compound; space group; case; method; remark; total magnetic moment per atom [μB per atom]
PbRuTeO₆ (112̄0); P312; slab thickness = 7.9 Å; HSE06 hybrid DFT; -; 0.07
ReFeP (010); Pnma; slab thickness = 5.6 Å; DFT-LDA; -; 0.30
MnGaB (100); Cmmm; slab thickness = 8.4 Å; HSE06 hybrid DFT; -; 0.88
EuRh₂Ge₂; I4/mmm; -; GGA-PBEsol; -; 1.38
TmCo2Ge2; I4/mmm; -; SOGGA; -; 0.27
PrIrGe; Pnma; -; HSE06 hybrid DFT; -; 0.67
SrLaCoH₆ (110); F4̄3m; slab thickness = 5.1 Å; PBEsol+SOC; -; 0.06
MnIr₂Al₄ (0001); R3̄m; slab thickness = 20.1 Å; GGA-PBEsol; -; 0.44
Cs2CuAgCrTe4; Cm; -; AM05; -; 0.31
Fe₃As; P6₃/mmc; -; GGA-PBEsol; -; 1.48
UAu₂ (101̄0); P6/mmm; slab thickness = 12.4 Å; r2SCAN meta-GGA; not the ground state; 1.07
YFeB (100); P4/nmm; slab thickness = 8.8 Å; rev-vdW-DF2; -; 0.00